{"formula": "monoclinic Sr2UTe3", "sg": "C2/m", "xc": "DFT (PBE)", "magnetic moment [μB/atom]": 0.00}
{"formula": "rhombohedral Y2Ni17", "sg": "R-3m", "case": "double counting: fixed, kelvin: 600", "xc": "PBEsol+DMFT at 600 K with a fixed double counting, paramagnetic", "paramagnet's gap by DMFT [eV]": 0.0, "mass enhancement by DMFT": 1.8, "electronic heat capacity coefficient γ by DMFT, per formula unit [mJ/(mol K²)]": 175.7, "paramagnet's largest lasting local moment along one axis by DMFT [μB]": 0.3, "largest instantaneous local moment along one axis by DMFT [μB]": 1.03}
{"formula": "CsHgCl3", "sg": "P3121", "xc": "HSE06 hybrid DFT", "calculated band gap [eV]": 2.23}
{"formula": "monoclinic PbZn4HfO8", "sg": "C2/m", "xc": "r2SCAN meta-GGA", "volume [Å³/atom]": 12.0}
{"formula": "tetragonal CsGa4As3Se2", "sg": "P-4m2", "xc": "r²SCAN+rVV10", "formation energy [eV/atom]": -0.70}
{"formula": "xenotime-type ScPO4", "xc": "r²SCAN+rVV10", "density [g/cm³]": 3.72, "energy above competing phases [meV/atom]": -175, "cohesive energy [eV/atom]": 6.42, "measured": "density = 3.7 g/cm³ (tetragonal)"}
{"formula": "LaGdBi", "sg": "I4/mmm", "xc": "r2SCAN meta-GGA", "density [g/cm³]": 8.40, "energy above competing phases [meV/atom]": -29, "cohesive energy [eV/atom]": 4.32, "states at Fermi level [per eV per atom]": 0.58}
{"formula": "tetragonal Mn9O8Br2", "sg": "P-4m2", "xc": "r²SCAN+U", "remark": "the magnetic order is undecided", "largest atomic moment [μB]": 4.02, "magnetisation [T]": 0.20, "lead of parallel spins over the best other order [meV per magnetic atom]": -163}